[harmonic transition-state theory on RPBE//rev-vdW-DF2] reaction Rh(CH2CHCHCH2)(Cp)* + H* → Rh(CH2CHCHCH2)* + CpH* on Rh(111) (remark: the saddle is only one stage's, and another may be higher; a lower path, on which other bonds change too, may exist; DFT didn't follow the whole path): 200 °C forward rate constant per site at unit coverages, log10(k/s⁻¹) = -3.0, 300 °C forward rate constant per site at unit coverages, log10(k/s⁻¹) = -0.3, 400 °C forward rate constant per site at unit coverages, log10(k/s⁻¹) = 1.6, log10 of the reverse rate constant in s⁻¹ at 300 °C, per site at unit coverages = 1.1
[harmonic transition-state theory on optB88-vdW//rev-vdW-DF2] CH3N(CH3)CH2CHN(CH3)CH3* → CH3N(CH3)CH2CN(CH3)CH3* + H* on Ni(111) (remark: the same calculation in rev-vdW-DF2 missed its lab check on barriers): log10 of the forward rate coefficient in s⁻¹ at 200 °C = 8.3, log10 of the forward rate coefficient in s⁻¹ at 300 °C = 9.2, log10 of the forward rate coefficient in s⁻¹ at 400 °C = 9.9, log10 of the reverse rate constant in s⁻¹ at 300 °C, per site at unit coverages = 6.5
[harmonic transition-state theory on rev-vdW-DF2] CHCHC* dissociation to CHC* + CH* on RuAl(100)-Al (remark: this method missed its lab check on barriers): log10 of the forward rate coefficient in s⁻¹ at 200 °C = -3.6, log10 of the forward rate coefficient in s⁻¹ at 300 °C = -0.6, log10 of the forward rate coefficient in s⁻¹ at 400 °C = 1.6, log10 of the reverse rate constant in s⁻¹ at 300 °C, per site at unit coverages = 6.7
[harmonic transition-state theory on rev-vdW-DF2] the reaction CH3NH2* → CH2NH2* + H* on Al-terminated Al3Ta(110) (remark: this method missed its lab check on barriers): log10 of the forward rate coefficient in s⁻¹ at 200 °C = -3.1, log10 of the forward rate coefficient in s⁻¹ at 300 °C = -0.4, log10 of the forward rate coefficient in s⁻¹ at 400 °C = 1.5, log10 of the probability of reaction per surface impingement from the gas at 300 °C = -8.0
[harmonic transition-state theory on r²SCAN+rVV10//rev-vdW-DF2] SiHF* dissociation to SiF* + H* over the Ru/Si-terminated CsCl-type RuSi(110) slab (remark: the same calculation in rev-vdW-DF2 missed its lab check on barriers): log10 of the forward rate coefficient in s⁻¹ at 200 °C = 7.1, log10 of the forward rate coefficient in s⁻¹ at 300 °C = 8.1, log10 of the forward rate coefficient in s⁻¹ at 400 °C = 8.9, log10 of the reverse rate constant in s⁻¹ at 300 °C, per site at unit coverages = 7.2
[harmonic transition-state theory on RPBE//rev-vdW-DF2] HCHO_ads → CH2_ads + O_ads on silicon-terminated Mo5Si3(110): log10 of the forward rate coefficient in s⁻¹ at 200 °C = 3.3, log10 of the forward rate coefficient in s⁻¹ at 300 °C = 5.1, log10 of the forward rate coefficient in s⁻¹ at 400 °C = 6.4, log10 of the reverse rate constant in s⁻¹ at 300 °C, per site at unit coverages = -5.7, log10 of the probability of reaction per surface impingement from the gas at 300 °C = -4.2
[harmonic transition-state theory on RPBE//rev-vdW-DF2] CCHO* → CCO* + H* on Ir(211): log10 of the forward rate coefficient in s⁻¹ at 200 °C = 9.1, log10 of the forward rate coefficient in s⁻¹ at 300 °C = 9.9, log10 of the forward rate coefficient in s⁻¹ at 400 °C = 10.6, log10 of the reverse rate constant in s⁻¹ at 300 °C, per site at unit coverages = 5.1
[harmonic transition-state theory on r²SCAN+rVV10//rev-vdW-DF2] the reaction Mo(N(CH3)2)4* → Mo(CH3NCH2)(N(CH3)2)3* + H* on Mo(110) precovered with 14.3 Si per nm², 1.75 nm² cell (remark: the same calculation in rev-vdW-DF2 missed its lab check on clean surfaces' barriers; includes a transfer of charge that depends on the cell, and is probably overstated): log10 of the forward rate coefficient in s⁻¹ at 200 °C = 5.4, log10 of the forward rate coefficient in s⁻¹ at 300 °C = 6.6, log10 of the forward rate coefficient in s⁻¹ at 400 °C = 7.4